{"compound": "Zn segregated to the Σ3(110) twist grain boundary of bcc Mo", "system": "solute coverage of one atom per 0.84 nm²", "method": "r²SCAN", "remark": "only its sign was checked against measurements", "change in ideal work of separation per segregant atom, Rice-Wang thermodynamic model, segregant at its most favourable site on either fracture surface (negative if embrittling) [eV]": -0.88, "change in the Griffith work of interfacial separation due to the solute (most stable site on either fracture surface) [J m⁻²]": -0.17}
{"compound": "Cl at the Σ5 (310)[001] symmetric tilt grain boundary in fcc Rh", "system": "one solute atom per 0.91 nm²", "method": "RPBE", "remark": "only its sign in r2SCAN was checked against measurements", "Rice-Wang embrittlement energy per solute atom, signed negative for embrittlers and positive for cohesion enhancers, solute not redistributed after cleavage [eV]": -3.65}
{"compound": "S substituting for Si at the metastable form of the coincidence interface of C54 TiSi2(001) with N-terminated TiN(111)", "system": "solute coverage of one atom per 1.38 nm², surface unit cells matched 7:19, relative rotation 4.2°, -3.1% and -3.6% strain on TiN, a < b < c setting", "method": "RPBE", "remark": "the same calculation in r2SCAN missed its lab check; an idealized interface, with no sites tried inside the TiN; the clean interface may be only metastable; the host has moments that may be an artifact; the conductor would break within itself first; the fracture surfaces are metastable", "Rice-Wang change in cleavage work per impurity atom (negative when embrittling), impurity left on the TiSi2 side of the cleaved interface [eV]": -2.17}
{"compound": "Rh(111)/Si-terminated 3C-SiC(111) coincidence interface containing S", "system": "solute coverage 1 atom per 0.75 nm², 4:3 coincidence cell, 30° rotation, SiC strained 0.7% and 0.7%", "method": "GGA-PBEsol", "remark": "the same calculation in r2SCAN missed its lab check; an idealized interface, with no sites tried inside the SiC; the conductor would break within itself first", "solute-induced change in the work of separation per solute atom in the Rice-Wang model, solute on the Rh side after fracture (negative = embrittling) [eV]": -2.83}
{"compound": "Cl substituting for Ti at the coincidence interface of C54 TiSi2(001) with Si-terminated 3C-SiC(111)", "system": "solute coverage of one atom per 0.59 nm², surface unit cells matched 3:7, relative rotation 10.7°, 1.6% and 1% strain on SiC, a < b < c setting", "method": "GGA-PBEsol", "remark": "the same calculation in r2SCAN missed its lab check; an idealized interface, with no sites tried inside the SiC; the two sides sheared, so it depends on the coverage; includes a transfer of charge that parted faces wouldn't have", "Rice-Wang change in cleavage work per impurity atom (negative when embrittling), impurity left on the SiC side of the cleaved interface [eV]": -3.90}
{"compound": "Cu substituting for Mo at the coincidence interface of tetragonal MoSi2(110) with Ti-terminated TiN(111)", "system": "solute coverage 1 atom per 0.71 nm², 4:9 coincidence cell, 0.1° rotation, TiN strained 0.9% and 0.6%", "method": "RPBE", "remark": "the same calculation in r2SCAN missed its lab check; an idealized interface, with no sites tried inside the TiN; the conductor would break within itself first", "Rice-Wang change in cleavage work per impurity atom (negative when embrittling), impurity left on the TiN side of the cleaved interface [eV]": 0.41}
{"compound": "interfacial Cl at coincident Ru(0001)/3C-SiC(111) (Si-terminated)", "system": "solute coverage 1 atom per 0.76 nm², 4:3 coincidence cell, 30° rotation, SiC strained 1.4% and 1.4%", "method": "r²SCAN", "remark": "this method missed its lab check; an idealized interface, with no sites tried inside the SiC; includes a transfer of charge that parted faces wouldn't have", "Rice-Wang change in cleavage work per impurity atom (negative when embrittling), impurity left on the SiC side of the cleaved interface [eV]": -5.13, "shift in the work of separation per unit interface area due to segregation, for cleavage leaving the solute on SiC [J m⁻²]": -1.08}
{"compound": "Ti substituting for Ru at the coincidence interface of RuAl(110) with Ti-terminated TiN(111)", "system": "solute coverage 1 atom per 1.64 nm², 13:21 coincidence cell, 11.3° rotation, TiN strained 1.7% and -1.2%", "method": "RPBE", "remark": "the same calculation in r2SCAN missed its lab check; an idealized interface, with no sites tried inside the TiN; the conductor would break within itself first", "Rice-Wang change in cleavage work per impurity atom (negative when embrittling), impurity left on the RuAl side of the cleaved interface [eV]": -0.83}
{"compound": "Co at the (10-12)[1-210] symmetric tilt grain boundary in hcp Ru", "system": "one solute atom per 0.69 nm²", "method": "GGA-PBEsol", "remark": "only its sign in r2SCAN was checked against measurements", "Rice-Wang embrittlement energy per solute atom, signed negative for embrittlers and positive for cohesion enhancers, solute not redistributed after cleavage [eV]": 0.35}
{"compound": "H sitting interstitially at the (131) twin boundary in TiSi2 (C54 structure)", "system": "1 solute atom per 0.73 nm², axes chosen with a < b < c", "method": "GGA-PBEsol", "remark": "not checked against measurements", "change in ideal work of separation per segregant atom, Rice-Wang thermodynamic model, segregant at its most favourable site on either fracture surface (negative if embrittling) [eV]": -0.38}
{"compound": "Se at the Σ5 (210)[001] symmetric tilt grain boundary in fcc Cu", "system": "one solute atom per 0.86 nm²", "method": "RPBE", "remark": "only its sign in r2SCAN was checked against measurements", "Rice-Wang embrittlement energy per solute atom, signed negative for embrittlers and positive for cohesion enhancers, solute not redistributed after cleavage [eV]": -1.42}
{"compound": "magnesium substituted for aluminum at the (101)[010] symmetrical tilt grain boundary in theta-CuAl2", "system": "solute coverage of one atom per 0.92 nm²", "method": "RPBE", "remark": "not checked against measurements; a lower structure of the clean boundary exists", "change in ideal work of separation per segregant atom, Rice-Wang thermodynamic model, segregant at its most favourable site on either fracture surface (negative if embrittling) [eV]": -0.02}
{"compound": "S_Ni at the NiAl(110)/α-quartz SiO2(0001) coincidence interface with O-terminated SiO2", "system": "solute coverage 1 atom per 1.74 nm², 15:8 coincidence cell, 30° rotation, SiO2 strained 2.9% and 0.8%", "method": "r²SCAN", "remark": "this method missed its lab check; an idealized interface, with no sites tried inside the SiO2; the partner has distorted; a lower, rearranged form isn't counted; the conductor would break within itself first; the fracture surfaces are metastable; the bare oxygen-rich face may have a lower form", "Rice-Wang change in cleavage work per impurity atom (negative when embrittling), impurity left on the NiAl side of the cleaved interface [eV]": -0.77, "shift in the work of separation per unit interface area due to segregation, for cleavage leaving the solute on NiAl [J m⁻²]": -0.07}
{"compound": "P_Mo substitutional defect at the coincidence-site interface of tetragonal-phase MoSi2(110) and Ta-terminated WC-structured TaN(0001)", "system": "solute coverage 1 atom per 0.71 nm², 4:9 coincidence cell, 0.1° rotation, TaN strained 2.8% and 2.5%", "method": "r²SCAN", "remark": "this method missed its lab check; an idealized interface, with no sites tried inside the TaN; the host has moments that may be an artifact; the conductor would break within itself first", "Rice-Wang change in cleavage work per impurity atom (negative when embrittling), impurity left on the MoSi2 side of the cleaved interface [eV]": -0.49, "shift in the work of separation per unit interface area due to segregation, for cleavage leaving the solute on MoSi2 [J m⁻²]": -0.11}
{"compound": "interstitial C atom at the Σ5 (210)[001] symmetric tilt boundary of fluorite-structured NiSi2", "system": "solute coverage of one atom per 1.30 nm²", "method": "r²SCAN", "remark": "not checked against measurements; the cut leaves faces that lie above the crystal's plain ones", "change in ideal work of separation per segregant atom, Rice-Wang thermodynamic model, segregant at its most favourable site on either fracture surface (negative if embrittling) [eV]": 0.38, "change in the Griffith work of interfacial separation due to the solute (most stable site on either fracture surface) [J m⁻²]": 0.05, "E_seg^FS (interstitial in bulk NiSi2 → lowest-energy site on either fracture surface, negative = bound) [eV]": -2.51}
{"compound": "interstitial C at the metastable form of the coincidence interface of NiAl(110) with N-terminated wurtzite AlN(000-1)", "system": "one solute atom per 0.93 nm², matched at 8:11 surface cells, rotated by 12.4°, AlN strained by 3.7% and -2.7%", "method": "RPBE", "remark": "the same calculation in r2SCAN missed its lab check; an idealized interface, with no sites tried inside the AlN; the clean interface may be only metastable; the conductor would break within itself first; the fracture surfaces are metastable", "Rice-Wang change in cleavage work per impurity atom (negative when embrittling), impurity left on the NiAl side of the cleaved interface [eV]": -0.05}